Simulation summary

MACE-MPA-0 (machine-learned potential) run on orthorhombic BaSrZrPbO6 (Pmmm, #47) finished: volume = 15.6 Å³ per atom